Simulation summary

## Ru substituted for one Si atom 5.1 Å below the Si-terminated C49-TiSi2(021) surface, a < c < b setting
RPBE on rescaled rev-vdW-DF2 geometries results
remark: the same calculation in rev-vdW-DF2 missed its lab check on pure metals; the real surface would probably be partly covered by its own adatoms
substitution energy (Ru taken from solid Ru, Si returned to solid Si): 0.70 eV

## amorphous gallium zinc oxide with an atomic Ga:Zn ratio of 1:5, Zn atom (neighbours O at 1.97, 2.00 and 2.04 Å; H at 1.67 Å; nearest metal Zn at 2.83 Å; 1.67 Å from the defect) at an O vacancy holding one H (charge 0; as H on metal; the missing O was bonded to 1 Ga and 2 Zn; nearest metals Ga at 1.8 Å, Zn at 1.9 Å, Zn at 1.9 Å, Zn at 3.2 Å and Zn at 3.3 Å)
HSE06 on r²SCAN geometries results
remark: not checked against measurements; a learned potential made the glass; it may ionize in a larger cell; the isotropic part lacks core polarization; this form is never the stable one in HSE06
isotropic ⁶⁷Zn hyperfine coupling: -10.4 MHz
principal ⁶⁷Zn hyperfine value (smallest in size): -7.1 MHz
principal ⁶⁷Zn hyperfine value (middle in size): -11.3 MHz
principal ⁶⁷Zn hyperfine value (largest in size): -12.8 MHz

## amorphous phase of SnO2, reaction Sn-O + H2O → Sn-OH + H-O of one molecule with one Sn-O bond, for one representative 2.04 Å Sn–O bond, attacked Sn coordinated by 7 O, leaving O by 3 Sn, at 109° and 133° to the breaking bond
r²SCAN on r²SCAN+rVV10 geometries results
remark: not checked against measurements; a learned potential made the glass; other bonds change too; the search is unsure in glasses with a metal
energy of the molecule beside the bond before it reacts (relative to the free gas and the empty glass): 0.89 eV

## NbN [P-6m2], dissolved Ga, rich limits set by the pure elements or spontaneous vacancies, ignoring other compounds
PBEsol on r²SCAN geometries results
remark: not checked against measurements
equilibrium activation energy of diffusion as an interstitial, from its most stable site (Nb-rich): 7.76 eV
equilibrium activation energy of diffusion as an interstitial, from its most stable site (N-rich): 10.42 eV

## monoclinic YAl3N4 [#8], point defect Br_N, ordered alloy, Wyckoff position 2a, coordinated by 4 Al at an average distance of 2.02 Å
HSE06 hybrid DFT results
remark: a further charge may be stable; a lower state may be missing
highest stable charge: 2 e
lowest stable charge: 0.00 e

## 4H-SiC [P63mc], N on C's site next to interstitial H, in its lowest form at each charge
HSE06 hybrid DFT results
remark: not checked against measurements
lowest principal value of the elastic dipole (positive if it expands the crystal) (charge 0): -3.0 eV
middle principal value of the elastic dipole (positive if it expands the crystal) (charge 0): 0.1 eV
highest principal value of the elastic dipole (positive if it expands the crystal) (charge 0): 1.9 eV

## the reaction Mo(CO)6* → Mo(CO)5* + CO* on Mo(321) precovered with 10.8 H per nm², 1.67 nm² cell
rev-vdW-DF2 results
remark: this method missed its lab check on clean surfaces' barriers; the saddle has no imaginary mode on a rigid slab
energy of the transition state relative to the gas-phase reactant: -3.61 eV

## cubic BAs [#216], Be_B–Si_B complex, ground-state configuration in each charge state
HSE06 hybrid DFT results
remark: not checked against measurements
relaxation volume (charge 0): 18.9 Å³
slope of the formation energy with tensile biaxial strain in the (001) plane (charge 0, minimum over orientations): -267 meV/%
slope of the formation energy with tensile biaxial strain in the (001) plane (charge 0, maximum over orientations): -253 meV/%
slope of the formation energy with tensile strain under uniaxial stress along [110] (charge 0, minimum over orientations): -132 meV/%
slope of the formation energy with tensile strain under uniaxial stress along [110] (charge 0, maximum over orientations): -118 meV/%

## HfZrO4 [Pc], Zn on Hf's site, polar orthorhombic phase, Hf and Zr in alternate (001) planes, charge -1, spin 1/2, about C1 symmetry, nucleus: O with 1 Zn at 2.09 Å, 1 Hf at 2.26 Å and 1 Zr at 2.28 Å, with the most spin
r²SCAN on HSE06 geometries results
remark: this charge is never the stable one
quadrupole coupling eQVzz/h of ¹⁷O: -12.4 MHz
net spin on the atom (in its Voronoi cell): 0.763 electrons

## cubic Pt [#225], suspended (111)-oriented film, 1.13 nm in thickness,, thickness: 5 atomic layers, top-side adsorbate: ordered O at 7.5 atoms/nm², temperature: 300 K, transport direction: [1-21]
r²SCAN on rescaled PBEsol geometries results
remark: not checked against measurements
ballistic conductance per width (Fermi level shifted by -0.2 eV): 19.0 G₀/nm
ballistic conductance per width (Fermi level shifted by -0.1 eV): 18.8 G₀/nm
ballistic conductance per width (Fermi level shifted by +0.1 eV): 15.7 G₀/nm
ballistic conductance per width (Fermi level shifted by +0.2 eV): 14.7 G₀/nm

## amorphous indium zinc oxide with an atomic In:Zn ratio of 5:1, In atom (bonded to 5 O at 2.07 to 2.30 Å), pristine structure from quench run 7
r²SCAN with semicore states results
remark: such values missed their lab check, which had only other elements; a learned potential made the glass
quadrupole coupling C_Q of ¹¹⁵In: -287 MHz

## a-InGaZnO (In:Ga:Zn = 1:4:1), O atom (of a hydroxyl; neighbours Ga at 1.89 Å (which has 4 O), In at 2.35 Å (6 O), Zn at 2.38 Å (5 O); H at 0.970 Å; 0.97 Å from the defect) at interstitial H (charge +1; as a hydroxyl; nearest metals Ga at 2.4 Å, In at 2.7 Å, Ga at 3.0 Å, Zn at 3.1 Å and Ga at 3.4 Å), spectrum broadened by 1 eV, photon energies calibrated using the experimental ZnO peak
LAK with a full core hole on r²SCAN geometries results
remark: not checked against measurements; a learned potential made the glass
peak cross-section of the O K-edge absorption (1st of 3 peaks): 1.39 Mb
peak cross-section of the O K-edge absorption (2nd of 3 peaks): 0.75 Mb
peak cross-section of the O K-edge absorption (3rd of 3 peaks): 0.50 Mb

## Hf [P63/mmc], Ag migration by the vacancy mechanism, on Hf's site, paired with a vacancy of Hf
optB86b-vdW on r²SCAN geometries results
remark: not checked against measurements
migration barrier (within the (001) plane): 0.86 eV
upper bound on the migration barrier (in all three dimensions): 0.93 eV
top of the highest hop in which the guest moves (above the lowest guest-vacancy pair): 0.76 eV
solute-vacancy binding energy (positive if they attract): 0.07 eV

## amorphous InGaZnO4 with 6.9 OH per nm², band of the symmetric C-H stretch of CH3 bonded to Si (3 modes per cell) at the reacting site after the step O-H* + SiMe3(NMe2) → O-SiMe3* + HNMe2, 1.2 nm² cell
r²SCAN+rVV10 results
remark: one small patch, and a learned potential made the glass; the product may have lower forms
mean length of the stretching bonds: 1.096 Å
Cartesian force constant between the bond's two atoms (along the bond): 29.7 eV/Å²

## zinc-blende GaP [F-43m], Ru on Ga's site, charge +1, no free-carrier scattering, 1e20 defects/cm³
HSE06 (partly with r²SCAN force constants) + T-matrix and Boltzmann transport results
remark: the same calculation in r2SCAN missed its lab check on dopants that give free carriers; the defect's scattering is probably a little low; from a small supercell, whose images affect the defect strongly
lattice thermal conductivity at 200 K: 128 W/(m K)
lattice thermal conductivity at 400 K: 62.6 W/(m K)
lattice thermal conductivity at 600 K: 40.4 W/(m K)

## hexagonal La2O3 [#164], point defect Pt_i
HSE06 hybrid DFT results
remark: this charge state isn't settled
distance from the Pt atom to its nearest neighbour, La (charge -2): 2.66 Å

## gaseous PtCl(CO), name: carbonylchloroplatinum
binary-encounter-Bethe (BEB) theory on G0W0 levels//ωB97X-D3(BJ) results
remark: not checked against measurements
peak total electron-impact ionization cross section: 12.9 Å²
electron energy at the peak of the ionization cross section: 76 eV

## the gas-phase dissociation YCp2Br⁻ → YCp2 + Br⁻
ωB97M-V//ωB97X-D3(BJ) results
remark: not checked against measurements
dissociation energy at 0 K: 2.18 eV

## elementary step cyclo[C(CH2O)CHCHCHCH]* + O* -> cyclo[C(CHO)CHCHCHCH]* + OH* on the Rh(100) surface
harmonic transition-state theory on RPBE//rev-vdW-DF2 results
log10 of the forward rate constant in s⁻¹ (200 °C, per site at unit coverages): 2.1
log10 of the forward rate constant in s⁻¹ (300 °C, per site at unit coverages): 4.0
log10 of the forward rate constant in s⁻¹ (400 °C, per site at unit coverages): 5.3
log10 of the backward rate constant in s⁻¹ (300 °C, per site at unit coverages): 0.1

## wurtzite AlN [#186], O_N–Ti_Al complex, charge 0, spin 1, about Cs symmetry, nucleus: N with 3 Al at 1.85 to 1.86 Å and 1 Ti at 2.14 Å, 2.14 Å from the atom with the most spin
r²SCAN on HSE06 geometries results
quadrupole coupling eQVzz/h of ¹⁴N: -0.25 MHz
net spin on the atom (in its Voronoi cell): 0.036 electrons

## zinc-blende GaAs [#216], Ga_As–Si_As complex, charge -1, Cs symmetry, atom: the defect's Si, with 4 Ga as neighbours
r2SCAN meta-GGA results
remark: the structure may be metastable in r2SCAN; a nearby empty level may soften the modes too much
single-atom (Einstein) wavenumber (stiffest axis, with all other atoms held): 353 cm-1
single-atom (Einstein) wavenumber (middle axis, with all other atoms held): 339 cm-1
single-atom (Einstein) wavenumber (softest axis, with all other atoms held): 294 cm-1

## non-crystalline SiO2 carrying 4.1 fluorine atoms per nm² of surface, C atom (bonded to 3 H and N; one of 6 alike) of intact adsorbed HfCp(NMe2)3, surface concentration Γ = 0.69 nm⁻²
r²SCAN+rVV10 results
remark: one small patch, and a learned potential made the glass; the surface is metastable, as it has a lower form
shortest bond length C-H: 1.09 Å
longest bond length C-H: 1.10 Å
bond length C-N: 1.44 Å
height above the adsorbate-free surface's top heavy atom: 2.1 Å

## Mo3Al [Pm-3n], dissolved Li, rich limits set by the pure elements or spontaneous vacancies, ignoring other compounds
optB86b-vdW on r²SCAN geometries results
remark: the same calculation in r2SCAN missed its lab check; this route is in doubt
equilibrium activation energy of diffusion by Mo vacancies, from its most stable site (Mo-rich): 6.43 eV
equilibrium activation energy of diffusion by Mo vacancies, from its most stable site (Al-rich): 5.44 eV

## bare (111)-oriented iridium surface, Cl atom (bonded to 3 Ir of the surface) of the adsorbed product of the step TaCl5 → TaCl4* + Cl*, surface concentration Γ = 0.98 nm⁻²
r²SCAN ΔSCF on r²SCAN+rVV10 geometries results
remark: not checked against measurements; the product may have lower forms
core-level Cl 2p3/2 binding-energy shift (relative to Cl bonded to Ta in gaseous TaCl5, a mean over 5 such atoms, after adding the adsorbate-free surface's work function): -1.69 eV
initial-state part of the Cl 2p3/2 shift (relative to Cl bonded to Ta in gaseous TaCl5, a mean over 5 such atoms, after adding the adsorbate-free surface's work function): 1.36 eV
final-state (screening) part of the Cl 2p3/2 shift (relative to Cl bonded to Ta in gaseous TaCl5, a mean over 5 such atoms, after adding the adsorbate-free surface's work function): -3.05 eV